Ru$_2$MoZr$_3$ in P4/mmm | HSE06 hybrid DFT | c$_{33}$: 339.9 GPa | c$_{44}$: 60.73 GPa | ν$_H$: 0.320 | polycrystalline longitudinal sound velocity: 5.642 km s⁻¹ | transverse sound velocity v$_t$ of the polycrystalline aggregate: 2.902 km s⁻¹ | θ$_D$^el: 372.6 K
Co$_2$MgB$_2$ in I4/mmm | DFT (PBEsol) | c$_{33}$: 324.3 GPa | c$_{44}$: 113.6 GPa | Drude ħω_p (rms average over x, y and z): 3.168 eV | basal-plane Drude plasma energy ħω_p: 3.531 eV | Drude ħω_p (c-axis component): 2.272 eV | (ρλ)_avg over directions: 20.28 10⁻¹⁶ Ω m²
Hf3NbGa2N2 in P3m1 | DFT (PBEsol) | c$_{33}$: 270.4 GPa | c$_{44}$: 125.6 GPa | ν$_H$: 0.257 | polycrystalline longitudinal sound velocity: 5.273 km s⁻¹ | transverse sound velocity v$_t$ of the polycrystalline aggregate: 3.017 km s⁻¹ | θ$_D$^el: 406.4 K
Sn$_4$AuPt in P4/mmm | DFT (PBEsol) | c$_{33}$: 126.5 GPa | c$_{44}$: 6.55 GPa | Drude ħω_p (rms average over x, y and z): 5.889 eV | basal-plane Drude plasma energy ħω_p: 5.467 eV | Drude ħω_p (c-axis component): 6.652 eV | (ρλ)_avg over directions: 12.73 10⁻¹⁶ Ω m²
Mg4IrCuGe2 in P-6m2 | DFT (PBEsol) | c$_{33}$: 136.0 GPa | c$_{44}$: 46.73 GPa | ν$_H$: 0.261 | polycrystalline longitudinal sound velocity: 5.029 km s⁻¹ | transverse sound velocity v$_t$ of the polycrystalline aggregate: 2.861 km s⁻¹ | θ$_D$^el: 367.4 K
Cs5CuO2Te in P4/mmm | GAM | c$_{33}$: 23.60 GPa | c$_{44}$: 5.41 GPa | ν$_H$: 0.324 | polycrystalline longitudinal sound velocity: 2.472 km s⁻¹ | transverse sound velocity v$_t$ of the polycrystalline aggregate: 1.262 km s⁻¹ | θ$_D$^el: 121.9 K
TiAg$_4$Se$_4$ in I$\bar{4}$2m | DFT (PBEsol) | c$_{33}$: 60.51 GPa | c$_{44}$: 10.07 GPa | ν$_H$: 0.378 | polycrystalline longitudinal sound velocity: 3.422 km s⁻¹ | transverse sound velocity v$_t$ of the polycrystalline aggregate: 1.514 km s⁻¹ | θ$_D$^el: 176.8 K
CdBa$_3$N$_2$O in P4/mmm | HSE06 hybrid DFT | c$_{33}$: 147.5 GPa | c$_{44}$: 24.80 GPa | ν$_H$: 0.284 | polycrystalline longitudinal sound velocity: 4.145 km s⁻¹ | transverse sound velocity v$_t$ of the polycrystalline aggregate: 2.277 km s⁻¹ | θ$_D$^el: 265.3 K
MoNb$_3$S$_8$ in R3m | rVV10 | c$_{33}$: 54.23 GPa | c$_{44}$: 10.27 GPa | maximum phonon frequency at Γ (simulation cell): 373.6 cm^-1 | ν$_H$: 0.272
Y2Co3Ge in R-3m | DFT (PBEsol) | c$_{33}$: 221.5 GPa | c$_{44}$: 29.09 GPa | maximum phonon frequency at Γ (simulation cell): 288.6 cm^-1 | ν$_H$: 0.338 | polycrystalline longitudinal sound velocity: 5.121 km s⁻¹ | transverse sound velocity v$_t$ of the polycrystalline aggregate: 2.531 km s⁻¹
Sn$_2$Al$_3$RhLa$_3$ in P$\bar{6}$2m | DFT (PBEsol) | c$_{33}$: 141.9 GPa | c$_{44}$: 69.43 GPa | ν$_H$: 0.247 | polycrystalline longitudinal sound velocity: 4.573 km s⁻¹ | transverse sound velocity v$_t$ of the polycrystalline aggregate: 2.650 km s⁻¹ | θ$_D$^el: 304.0 K
YAu2Si2 in I4/mmm | r2SCAN meta-GGA | c$_{33}$: 203.7 GPa | c$_{44}$: 64.85 GPa | ν$_H$: 0.330 | polycrystalline longitudinal sound velocity: 4.455 km s⁻¹ | transverse sound velocity v$_t$ of the polycrystalline aggregate: 2.247 km s⁻¹ | θ$_D$^el: 284.3 K